{"compound": "W2Si", "space_group": "P-3m1", "system": "cell parameters taken from W2Al", "method": "HSE06", "DOS within ~0.2 eV of EF [states/eV per atom]": 0.525, "mean magnitude of the group velocity on the Fermi surface [10⁵ m/s]": 7.162}
{"compound": "V2WRh", "space_group": "P4/mmm", "system": "cell parameters taken from Ti2WRh", "method": "OFR2", "DOS within ~0.2 eV of EF [states/eV per atom]": 1.219, "mean magnitude of the group velocity on the Fermi surface [10⁵ m/s]": 2.153}
{"compound": "V2Pt", "space_group": "Fmmm", "system": "cell parameters taken from V2Ni", "method": "PBEsol", "DOS within ~0.2 eV of EF [states/eV per atom]": 0.873, "mean magnitude of the group velocity on the Fermi surface [10⁵ m/s]": 3.687}
{"compound": "Hf2MnRh", "space_group": "P4/mmm", "method": "LDA", "DOS within ~0.2 eV of EF [states/eV per atom]": 0.240}
{"compound": "MoMnFeAl", "space_group": "P4mm", "method": "WC", "DOS within ~0.2 eV of EF [states/eV per atom]": 0.452, "mean magnitude of the group velocity on the Fermi surface [10⁵ m/s]": 2.468}
{"compound": "CaLaSi2", "space_group": "Amm2", "method": "PBEsol", "DOS within ~0.2 eV of EF [states/eV per atom]": 0.636, "mean magnitude of the group velocity on the Fermi surface [10⁵ m/s]": 3.026, "isotropic shear modulus μ (Hill approximation) [GPa]": 42.62, "Young's modulus (Voigt–Reuss–Hill average) [GPa]": 105.2, "ħω_p (directional average) [eV]": 2.892, "ρ0λ averaged over transport directions [10⁻¹⁶ Ω m²]": 20.28}
{"compound": "Sc2SiGe", "space_group": "Amm2", "system": "applied [010]–[001] shear of +1.12%", "method": "r2SCAN", "DOS within ~0.2 eV of EF [states/eV per atom]": 0.469, "mean magnitude of the group velocity on the Fermi surface [10⁵ m/s]": 4.726, "strain-induced change in total energy [meV atom⁻¹]": 0.469, "σ_shear [GPa]": 0.719}
{"compound": "AuNi2Sn", "space_group": "P4/mmm", "method": "r2SCAN", "DOS within ~0.2 eV of EF [states/eV per atom]": 0.567, "mean magnitude of the group velocity on the Fermi surface [10⁵ m/s]": 3.950, "ħω_p (directional average) [eV]": 4.503, "Drude ħω_p (ab-plane component) [eV]": 4.795, "Drude plasma energy ħω_p along the c axis [eV]": 3.854, "ρ0λ averaged over transport directions [10⁻¹⁶ Ω m²]": 11.90}
{"compound": "Y2Cu2GeSn", "space_group": "P3m1", "method": "r2SCAN", "DOS within ~0.2 eV of EF [states/eV per atom]": 0.145, "Drude ħω_p (ab-plane component) [eV]": 2.144, "ρ0λ averaged over transport directions [10⁻¹⁶ Ω m²]": 76.80, "basal-plane ρλ [10⁻¹⁶ Ω m²]": 60.41}
{"compound": "ScPt2Zn3", "space_group": "P6/mmm", "method": "HSE06", "DOS within ~0.2 eV of EF [states/eV per atom]": 0.443, "isotropic shear modulus μ (Hill approximation) [GPa]": 50.44, "Young's modulus (Voigt–Reuss–Hill average) [GPa]": 134.8, "elastic constant C11 [GPa]": 190.1, "elastic constant C12 [GPa]": 105.5, "elastic constant C13 [GPa]": 97.20}
{"compound": "ScZrAl4", "space_group": "F-43m", "method": "r2SCAN", "DOS within ~0.2 eV of EF [states/eV per atom]": 0.362, "ħω_p (directional average) [eV]": 2.800, "ρ0λ averaged over transport directions [10⁻¹⁶ Ω m²]": 25.92}
{"compound": "Ba2Ir2AgRhB4", "space_group": "C222", "method": "SCAN+rVV10", "DOS within ~0.2 eV of EF [states/eV per atom]": 0.383}
{"compound": "W3Te", "space_group": "Pm-3n", "system": "on the lattice of Nb3Te", "method": "HSEsol+SOC", "DOS within ~0.2 eV of EF [states/eV per atom]": 0.573}
{"compound": "CdSc4C2S", "space_group": "P-6m2", "method": "vdW-DF-cx", "DOS within ~0.2 eV of EF [states/eV per atom]": 0.615}
{"compound": "WCu", "space_group": "P6_3/mmc", "system": "cell parameters taken from NbCu", "method": "TM", "DOS within ~0.2 eV of EF [states/eV per atom]": 1.345, "mean magnitude of the group velocity on the Fermi surface [10⁵ m/s]": 2.493}
{"compound": "HfZr2TiN4", "space_group": "P-6m2", "method": "LDA", "DOS within ~0.2 eV of EF [states/eV per atom]": 0.279}